DFT results

According to LAK on r2SCAN geometries, an O atom (bonded to 4 In; 3.11 Å from the defect) at an O vacancy holding one H (charge +1; as H on metal; the missing O was bonded to 1 In, 1 Ga and 1 Zn; nearest metals Ga at 1.8 Å, Zn at 2.0 Å, In at 2.2 Å, In at 3.3 Å and In at 3.7 Å) in amorphous In-Ga-Zn oxide (In:Ga:Zn = 10:1:1) (remark: such values missed their lab check; a learned potential made the glass; the structure isn't a minimum in HSE06) has an oxygen-17 quadrupolar coupling C_Q of -1.41 MHz.
At the r2SCAN level, an O atom (bonded to 1 In and 3 Ga; 2.71 Å from the defect) at an O vacancy holding two H (charge 0; as two H on metals; the missing O was bonded to 2 Ga; nearest metals Ga at 1.7 Å, Ga at 1.9 Å, Ga at 2.6 Å, In at 3.4 Å and In at 3.5 Å) in a-InGaO (In:Ga = 1:2) (remark: such values missed their lab check; a learned potential made the glass; includes a lasting rearrangement of the glass) shows an oxygen-17 quadrupolar coupling C_Q of 2.28 MHz and a quadrupole asymmetry parameter η of 0.75.
According to LAK on r2SCAN geometries, an O atom (bonded to 3 Ga at 1.89 Å) in a-GaZnO (Ga:Zn = 1:1) (defect-free quenched configuration #5) (remark: such values missed their lab check; a learned potential made the glass) has an oxygen-17 quadrupolar coupling C_Q of 4.43 MHz.
According to HSE06 on r2SCAN geometries, an O atom (bonded to 1 Ga and 2 Zn; 2.95 Å from the defect) at interstitial H (charge -1; as H on metal; nearest metals Ga at 1.6 Å, Ga at 2.0 Å, Ga at 2.9 Å, In at 3.0 Å and Zn at 3.3 Å) in amorphous In-Ga-Zn oxide (In:Ga:Zn = 1:3:6) (remark: such values missed their lab check; a learned potential made the glass; usually not the lowest form at this charge) has an oxygen-17 quadrupolar coupling C_Q of 4.01 MHz.